Calculated properties

Cs2KMoBr4Cl2 (I4/mmm) / PBEsol / E_f -1.5 eV/atom
Ti4FeRh(110) slab (P4/mmm, No. 123), film thickness 4.2 Å / HSE12+SOC / E_vac − EF 4.1 eV
Ca2CuO3 (Immm), Ga substituting for Cu, 1 in 5 / HSE06 (remark: doubtful: it includes the strain energy of another functional's geometry) / substitutional energy -1.4 eV
FeNb2S6, selenium dopant on a sulfur site (site 1 of 3) in a sheet, 1-in-18 replacement / PBEsol (remark: doubtful) / E_vac − EF 5.6 eV
NbMo3S3Se5 (Cm, No. 8), bismuth dopant on a sulfur site (next to 2 Mo and 1 Nb), 1-in-6 replacement / MN15-L (remark: doubtful: the average over energy may be far from the value at the Fermi level itself, and can even change the other way) / electronic DOS in a window of about ±0.4 eV centered on the Fermi energy 0.249 states/eV per atom
TaPtSe2Te2 (P-3m1, No. 164), phosphorus dopant on a selenium site, 1-in-8 replacement / HSE06 / electronic DOS in a window of about ±0.4 eV centered on the Fermi energy 0.306 states/eV per atom
Zn3SeTe2 (Pmm2, No. 25), antimony dopant on a tellurium site (site 2 of 3), 1-in-8 replacement / PBEsol / theoretical maximum bandgap in the neighbourhood of the Fermi energy 0.391 eV / theoretical energy gap between occupied and unoccupied states 0.000 eV
ZrIrCu (Cmcm), (100) surface, 6.3 Å film / PBEsol / electronic DOS in a window of about ±0.2 eV centered on the Fermi energy 0.644 states/eV per atom